Simulation summary

- wurtzite gallium(III) nitride, defect pair of Sc replacing Ga and Be replacing Ga, net magnetization 1 μB (q = 0), 0 μB (q = -1): r2SCAN + one-dimensional multiphonon theory with HSE06 coupling (remark: one charge would lose its carrier to a band; from an extrapolated curve; such values missed their lab check badly, and real capture can be far faster) σp (direct multiphonon, 300 K, q = -1) 3e-16 cm²
- 4H-SiC (space group P63mc), F on C's site next to a vacancy of C, on the hexagonal site of C and the quasi-cubic site of C, net spin 0 μB at charge +1 and 1 μB at charge 0, in a metastable form at charge 0: HISS + one-dimensional multiphonon theory with HSE06 coupling (remark: it has rearranged away from the named sites; such values missed their lab check badly, and real capture can be far faster) electron capture cross section by direct multiphonon emission at room temperature for the defect in charge state +1 2.9e-15 cm²